Computed values

Q: What does SevenNet-l3i5 (machine-learned potential) give for La2 Ni4 Pd1 Si3 (space group P$\bar{4}$m2, #115)?
A: The E$_{form}$ is -0.71 eV per atom.

Q: What does SCAN give for Ag1 Ga1 Hg2 Te4 (space group I$\bar{4}$2m, #121) (remark: doubtful: it includes the strain energy of another functional's geometry)?
A: The E$_{form}$ is -0.22 eV per atom.

Task: estimate the r2SCAN meta-GGA result for Ag2 Ba2 O2 Te2 Zn1 (space group I4/mmm, #139).
Answer: E$_{form}$ -1.48 eV per atom

Task: estimate the GGA-PBEsol result for NiZrO3 (space group R-3).
Answer: E$_{form}$ -2.23 eV per atom

Q: What does r2SCAN meta-GGA give for As1 O6 Pb1 Sb1 Sr1 (space group F$\bar{4}$3m, #216)?
A: The E$_{form}$ is -1.68 eV per atom.

Task: estimate the OFR2 result for Rh5 Ta1 (space group Cmmm, #65) (remark: doubtful: it includes the strain energy of another functional's geometry).
Answer: E$_{form}$ -0.39 eV per atom

Q: What does PET-OMAD-S (machine-learned potential) give for Al2 In1 Pb2 Pt1 Sr3 (space group Amm2, #38)?
A: The E$_{form}$ is -0.53 eV per atom.

Task: estimate the r²SCAN+rVV10 result for Re1 Se4 Ti1 (space group P2/m, #10).
Answer: E$_{form}$ -0.70 eV per atom

Q: What does SOGGA11 give for Pb2 S1 Se3 Sn2 (space group P3m1, #156)?
A: The E$_{form}$ is -0.33 eV per atom.

Task: estimate the RPA@r²SCAN result for Nb3 Pt2 (space group I4/mmm, #139).
Answer: E$_{form}$ -0.47 eV per atom

Task: estimate the PET-OMat-S (machine-learned potential) result for Al2 In3 Sb5 (space group R3m, #160).
Answer: E$_{form}$ -0.11 eV per atom

Task: estimate the RPA@PBEsol result for rock-salt InN (space group Fm$\bar{3}$m, #225) (remark: doubtful: it includes the strain energy of another functional's geometry).
Answer: E$_{form}$ 0.16 eV per atom
In the lab, InN (wurtzite, P63mc) shows a formation enthalpy of -19.3 kJ/mol.

Task: estimate the rMS-RPBEl result for Fe3 Ga1 Ge2 (space group P6/mmm, #191) (remark: doubtful: it includes the strain energy of another functional's geometry).
Answer: E$_{form}$ -0.21 eV per atom

Q: What does revTPSS give for Se5 Te1 Zn6 (space group P$\bar{3}$m1, #164) (remark: doubtful: it includes the strain energy of another functional's geometry)?
A: The E$_{form}$ is -0.37 eV per atom.

Task: estimate the r2SCAN meta-GGA result for F6 Pt1 Rb1 (space group R$\bar{3}$m, #166) (remark: doubtful).
Answer: E$_{form}$ -1.90 eV per atom

Q: What does HSE06 hybrid DFT give for RbLiZnTe2 (space group I-4m2) (remark: doubtful: it includes the strain energy of another functional's geometry)?
A: The E$_{form}$ is -1.00 eV per atom.